{"formula": "BaSr2InO", "sg": "P4/mmm", "xc": "SOGGA", "energy of formation [eV per atom]": -1.28}
{"formula": "Ba2AgCu", "sg": "P4/mmm", "xc": "rev-vdW-DF2", "remark": "doubtful: it includes the strain energy of another functional's geometry", "energy of formation [eV per atom]": -0.13}
{"formula": "SrCaNBr", "sg": "P2/m", "xc": "rev-vdW-DF2", "energy of formation [eV per atom]": -1.59}
{"formula": "Pb3Hf2O7", "sg": "I4/mmm", "xc": "LDA", "remark": "doubtful: it includes the strain energy of another functional's geometry", "energy of formation [eV per atom]": -2.54}
{"formula": "Ca3GeS4", "sg": "Pmm2", "xc": "LDA", "energy of formation [eV per atom]": -1.85}
{"formula": "Sc2S2Te", "sg": "Immm", "xc": "PBEsol", "energy of formation [eV per atom]": -1.70}
{"formula": "Au2InCuSb2", "sg": "R3m", "xc": "LDA", "remark": "doubtful: it includes the strain energy of another functional's geometry", "energy of formation [eV per atom]": 0.01}
{"formula": "Ta5W3", "sg": "Cmmm", "xc": "PET-MAD-S 1.6 (machine-learned potential)", "energy of formation [eV per atom]": -0.06}
{"formula": "LuRuZn2", "sg": "I4/mmm", "xc": "rev-vdW-DF2", "energy of formation [eV per atom]": -0.31}
{"formula": "ZnIn2Se4 (zinc indium selenide)", "sg": "R3m", "xc": "r²SCAN+D4", "energy of formation [eV per atom]": -0.68}
{"formula": "ordered HfSi0.5Ge0.5", "sg": "Amm2", "xc": "PET-OMAD-S (machine-learned potential)", "energy of formation [eV per atom]": -0.79}
{"formula": "Sc2BiSbO8", "sg": "Cmmm", "xc": "r2SCAN", "energy of formation [eV per atom]": -2.39}